DFT results

We ran AM05 on GaY<sub>4</sub>N<sub>5</sub> (Imm2, orthorhombic) and found that its m<sub>e</sub>* is 0.32 m_e.
When BaSrMgMoO<sub>6</sub> (F-43m, cubic) is calculated with r²SCAN, the m<sub>e</sub>* is 1.12 m_e.